Simulation summary

1. Al4P2AsSb (Cm): DFT-LDA reciprocal of the direction-averaged inverse hole effective mass 0.267 mₑ
2. cubic strontium dichloride, biaxially strained by -2% in the (001) plane: GGA-PBE reciprocal of the direction-averaged inverse hole effective mass 1.049 mₑ, E_strained − E_unstrained 5.658 meV/atom, average of the two in-plane principal stresses (tension taken as positive) -1.602 GPa
3. ordered In0.4Al0.6P (Imm2, no. 44): GGA-PBE reciprocal of the direction-averaged inverse hole effective mass 0.423 mₑ
4. α-trisilicon tetranitride, (0001) in-plane biaxial strain of +3%, no out-of-plane cell relaxation: GGA-PBE (remark: doubtful) reciprocal of the direction-averaged inverse hole effective mass 1.345 mₑ, E_strained − E_unstrained 30.28 meV/atom
5. Ga3ScO6 (R3, no. 146): r2SCAN meta-GGA reciprocal of the direction-averaged inverse hole effective mass 1.957 mₑ, G_VRH 92.12 GPa, polycrystalline Young's modulus (Hill) 242.0 GPa, C11 374.8 GPa, C12 180.7 GPa
6. Li2NbOF5 (P31): GGA-PBE reciprocal of the direction-averaged inverse hole effective mass 3.276 mₑ
7. ordered Mg0.5Zn0.5O (Cm, no. 8), uniaxial [010] strain of +1.2%: TPSS (remark: doubtful) reciprocal of the direction-averaged inverse hole effective mass 0.852 mₑ
8. ZnHgSSe (P3m1, no. 156), under 1.5 GPa pressure: GGA-PBE (remark: doubtful: the gap is so narrow that the bands may be inverted) reciprocal of the direction-averaged inverse hole effective mass 0.094 mₑ
9. Cs2RbTaO8 (I-42m, no. 121), biaxially strained by +3% in the (001) plane: PW91 reciprocal of the direction-averaged inverse hole effective mass 5.234 mₑ
10. ScInGa2O6 (Cm, no. 8): GGA-PBE (remark: doubtful) reciprocal of the direction-averaged inverse hole effective mass 0.997 mₑ
11. Na2LaYO4 (C2/m, no. 12), uniaxial [100] strain of -3%: r2SCAN meta-GGA reciprocal of the direction-averaged inverse hole effective mass 1.515 mₑ, E_strained − E_unstrained 3.969 meV/atom, σ (uniaxial, tension positive) -2.783 GPa
12. ZrPtS4 (P2/c, no. 13): PBE+D3(BJ) (remark: doubtful) reciprocal of the direction-averaged inverse hole effective mass 0.533 mₑ
13. LiLu4GaS8 (F-43m): LAK reciprocal of the direction-averaged inverse hole effective mass 0.607 mₑ
14. cubic barium dichloride, uniaxial [001] strain of +1.5%: r2SCAN meta-GGA reciprocal of the direction-averaged inverse hole effective mass 1.258 mₑ
15. BiScAl2O6 (I-42m, no. 121), under 4 GPa pressure: GGA-PBEsol reciprocal of the direction-averaged inverse hole effective mass 0.974 mₑ
16. Au4NBr (P-43m): DFT-LDA reciprocal of the direction-averaged inverse hole effective mass 0.328 mₑ, G_VRH 0.95 GPa, polycrystalline Young's modulus (Hill) 2.84 GPa, C11 88.60 GPa, C12 86.66 GPa